Compound  Case  Method  Minimum B-Al distance [angstrom]  Minimum B-Sc distance [angstrom]  net Bader charge of the B solute atom [e]  GB expansion along the plane normal, referenced to the clean GB [angstrom]
interstitial B at the Σ11 (113)[1-10] symmetric tilt grain boundary in L12 Al3Sc  solute coverage 1.81 atoms/nm²  r²SCAN  2.18  2.72  -3.75  -0.03